Simulation summary

| Crystal | Space group | Case | measured | Method | Result |
|---|---|---|---|---|---|
| AgIn3P2Se2 | P-4m2, No. 115 | - | - | r²SCAN | a 4.195 angstrom; unit-cell parameter c 12.23 angstrom; mass per unit volume 5.187 g cm⁻³; average nearest-neighbor distance 2.584 angstrom |
| NaAg3TiSe4 | P-43m | - | - | r²SCAN | a 6.240 angstrom; mass per unit volume 4.855 g cm⁻³; average nearest-neighbor distance 2.565 angstrom |
| In4Al3P6As | R3m | - | - | r²SCAN | a 4.065 angstrom; unit-cell parameter c 69.84 angstrom; mass per unit volume 3.992 g cm⁻³; average nearest-neighbor distance 2.453 angstrom |
| Zr3Sn | Pm-3m, No. 221 | - | - | r²SCAN | a 4.468 angstrom; mass per unit volume 7.304 g cm⁻³; average nearest-neighbor distance 3.159 angstrom |
| Ga3BP4 | R3m, No. 160 | +2% [0001] uniaxial strain | - | r²SCAN | a 3.692 angstrom; unit-cell parameter c 37.28 angstrom; mass per unit volume 3.892 g cm⁻³; average nearest-neighbor distance 2.218 angstrom; minimum first-shell distance around Ga 2.312 angstrom; longest Ga bond length in the first coordination shell 2.386 angstrom |
| Mg2Zn2SSe3 | P3m1 | +2% uniaxial strain along [11-20] | - | r²SCAN | a 4.045 angstrom; unit-cell parameter c 13.25 angstrom; mass per unit volume 3.910 g cm⁻³; average nearest-neighbor distance 2.457 angstrom; minimum first-shell distance around S 2.424 angstrom; longest S bond length in the first coordination shell 2.457 angstrom |
| In7N2P4As | R3m, No. 160 | -1.5% [11-20] uniaxial strain | - | r²SCAN | a 4.018 angstrom; unit-cell parameter c 69.55 angstrom; mass per unit volume 5.337 g cm⁻³; average nearest-neighbor distance 2.391 angstrom; minimum first-shell distance around P 2.496 angstrom; longest P bond length in the first coordination shell 2.550 angstrom |
| TlNbO3 | P4mm, No. 99 | - | - | HSE | a 3.804 angstrom; unit-cell parameter c 5.723 angstrom; mass per unit volume 6.922 g cm⁻³; average nearest-neighbor distance 2.068 angstrom |
| beta-Bi2Ti4O11 | - | -0.5% [010] uniaxial strain | unstrained Bi2Ti4O11 (C2/c): density 6.1 g/cm³ (single crystal, pycnometric) | HSE | a 14.74 angstrom; unit-cell parameter b 3.741 angstrom; unit-cell parameter c 10.18 angstrom; mass per unit volume 6.331 g cm⁻³; average nearest-neighbor distance 1.932 angstrom; minimum first-shell distance around Ti 1.782 angstrom |
| In2Al4P3Sb3 | P3m1 | - | - | r²SCAN | a 4.209 angstrom; unit-cell parameter c 20.73 angstrom; mass per unit volume 4.154 g cm⁻³; average nearest-neighbor distance 2.499 angstrom |
| Rb2Na2MgZn3As4 | Fmm2 | at 4.5 GPa | - | HSE | a 8.356 angstrom; unit-cell parameter b 8.382 angstrom; unit-cell parameter c 15.27 angstrom; mass per unit volume 4.577 g cm⁻³; average nearest-neighbor distance 2.746 angstrom; minimum first-shell distance around Na 3.027 angstrom |
| RhCu2Ga | P4/mmm | - | - | r²SCAN | a 3.598 angstrom; mass per unit volume 9.836 g cm⁻³; average nearest-neighbor distance 2.544 angstrom |